Calculated properties

[rev-vdW-DF2] low-cristobalite SiO2(101) (single-silanol coverage: 4.9 nm⁻²), band of the Si-O stretch of OH bonded to Al and Si (one mode per cell) at the reacting site after the step O-SiMe3* + Al2Me6 → O-Al2Me5* + SiMe4 (earlier: SiMe3(NMe2) binds at O-H and loses NMe2 as HNMe2), computational cell 1.6 nm² in area (remark: such values missed their lab check in r2SCAN+rVV10; the product may have lower forms): ν̃_harm = 801 cm-1